CoAg2W [No. 63]; MACE-MPA-0 (machine-learned potential); heat of formation 0.61 eV atom⁻¹
Y4Sr4Ba [No. 139]; vdW-DF3-opt2; atomic volume 40.1 Å³ per atom
GaPtMg [No. 189]; HSE06 (remark: doubtful: it includes the strain energy of another functional's geometry); heat of formation -0.81 eV atom⁻¹
Nb4Si2BC [No. 149]; MACE-MPA-0 (machine-learned potential); atomic volume 14.3 Å³ per atom
Mo3Nb2Ta [No. 139], I4/mmm ordering, 67% unlike pairs; HSE06; near-Fermi-level density of states (DOS, window half-width ≈ 0.4 eV) 0.608 states/eV per atom
NiZr2Si3 [No. 194]; SevenNet-0 (machine-learned potential); lowest zone-centre optic mode frequency (negative when imaginary) 100.5 cm⁻¹
NbY3O7 [No. 63], biaxial ε_∥ = +0.8%, (001) plane; PET-OMAD-S (machine-learned potential); atomic volume 12.9 Å³ per atom
IrTi5 [No. 65]; vdW-DF; calculated band gap 0.00 eV
CsCl-type GaRu, biaxial ε_∥ = +1.5%, (001) plane; r2SCAN; near-Fermi-level density of states (DOS, window half-width ≈ 0.2 eV) 0.846 states/eV per atom; avg. Fermi velocity v_F 5.051 10⁵ m/s; elastic strain energy 5.630 meV/atom; average in-plane stress (σ_xx + σ_yy)/2 (tensile > 0) 4.554 GPa
Co2Pu [No. 227]; optPBE-vdW; near-Fermi-level density of states (DOS, window half-width ≈ 0.2 eV) 3.055 states/eV per atom; highest spin moment of any atom 0.000 μ_B
TaMg2Se3 [No. 164]; WC; near-Fermi-level density of states (DOS, window half-width ≈ 0.2 eV) 0.385 states/eV per atom
ordered In0.5Ga0.5Te [No. 156]; r2SCAN+D3(BJ); heat of formation -0.41 eV atom⁻¹
GaAl4As2Sb3 [I-4m2], -1% biaxial strain in the (001) plane; PBEsol; atomic volume 26.4 Å³ per atom
TiZrSe3Te [No. 8]; SCAN; calculated band gap 0.00 eV
ReNbZr2S8 [No. 44], -1.5% strain applied along the [001] axis; r2SCAN+D3(BJ); lattice parameter a 3.394 Å; cell parameter along the b axis 24.67 Å; lattice parameter c 5.765 Å; calculated density 4.939 g/cm3; average nearest-neighbor distance ⟨d_NN⟩ 2.452 Å; smallest first-neighbour distance of niobium 2.478 Å
InCu3Sb2 [No. 63]; HSE06 (remark: doubtful: it includes the strain energy of another functional's geometry); heat of formation -0.03 eV atom⁻¹